DFT results

CaZr₂Rh₃ (P4/mmm, #123); r2SCAN; electric field gradient (EFG) V_zz at calcium nuclei: -2.43 ×10²¹ V/m²; EFG asymmetry parameter η at the Ca site: 0.00; abs(C_Q) for Ca: 2.40 MHz; frequency of the uppermost Ca NQR line: 0.513 MHz; electric field gradient (EFG) V_zz at zirconium nuclei: 0.72 ×10²¹ V/m²; EFG asymmetry parameter η at the Zr site: 0.00